DFT results

Calculations on Pt2PdCu3 (No. 123) with vdW-DF2 yield a N(E) within ~0.2 eV of EF of 0.795 states/eV per atom.

With LDA, we obtain for Na3HF2 (Immm) (+1.6% uniaxial strain along [001]) a V/N of 12 A^3/atom.

With optB88-vdW, we obtain for CaCo2SiP (No. 107) a N(E) within ~0.2 eV of EF of 0.699 states/eV per atom.

With TPSS, we obtain for Na4OBrI (No. 107) (remark: doubtful: it includes the strain energy of another functional's geometry) a ΔHf of -1.4 eV/atom.

With r2SCAN+D3(BJ), we obtain for Zr3PtS4Se2Te2 (P1) (remark: doubtful) an average high-frequency dielectric constant of 12.70 and a direction-averaged n(0) of 3.563.

Calculations on ScS (No. 187) with PBEsol yield a ρλ figure of merit for basal-plane transport of 8.183 10⁻¹⁶ Ω m² and a c-axis resistivity scaling figure of merit (ρ0λ) of 12.22 10⁻¹⁶ Ω m².

With MS-B86bl, we obtain for D019 Fe3Ga a N(E) within ~0.2 eV of EF of 0.552 states/eV per atom, a spin polarization ratio near the Fermi energy of -44.70 % and a largest on-site spin moment of 2.376 Bohr magnetons. In the lab, Fe3Ga (Fm-3m) shows an ordered moment of 1.5 μB (for Fe, 298 K, site A).

Calculations on L12 TaRh3 (Pm-3m) (-3.6% uniaxial strain along [110]) with HSE06 (remark: without LO-TO splitting) yield a highest-frequency Γ mode without LO–TO splitting of 284 cm^-1.

With PBEsol, we obtain for AgCu2Sn2 (P-6m2) a c-axis resistivity scaling figure of merit (ρ0λ) of 11.53 10⁻¹⁶ Ω m².

Calculations on Cd3ZnSe4 (No. 8) with HSE06 yield an average bond length from Cd to its 4 closest atoms of 2.649 Å.

With r2SCAN, we obtain for chalcopyrite CdSnAs2 (-1% biaxial strain in the (100) plane) a length of lattice vector c of 11.91 Å, a crystal density of 5.624 g cm⁻³, a mean nearest-neighbour (NN) spacing of 2.626 Å, a shortest center-to-vertex distance in the As coordination polyhedron of 2.617 Å, a longest As bond length in the first coordination shell of 2.651 Å and a lattice strain Δd/d0 of the (100) planes of 1.123 %. When unstrained CdSnAs2 (chalcopyrite, I-42d) is measured, a = 6.093, c = 11.936 Å (300 K) and the density is 5.72 g/cm³.

With HSE06, we obtain for Sc2AlIn (No. 225) (on the lattice of Sc2ZnIn) (remark: without LO-TO splitting) a highest-frequency Γ mode without LO–TO splitting of 251 cm^-1.

Calculations on BaAu2SiSe2Te2 (No. 5) (on the lattice of BaAg2SiSe2Te2) with HSE12s yield a computed energy band gap of 0.7 eV.

With PBEsol+D3(BJ), we obtain for SiBiTe3 (No. 148) a V/N of 30 A^3/atom.

Calculations on Cs2TlPO4 (Imm2) with mTASK yield a conduction-band effective mass of 1.02 mₑ.

With vdW-DF2, we obtain for CsKRb2Mg4As4 (No. 107) a conduction-band effective mass of 0.11 mₑ.